1. amorphous Ni50B30W20: r2SCAN (remark: a learned potential made the glass; this method failed its lab check) thermal conductivity at 300 K 5.05 W/m-K, electronic part of the thermal conductivity (κ_el) at 300 K 4.43 W/m-K, vibrational contribution to the thermal conductivity at 300 K 0.62 W/m-K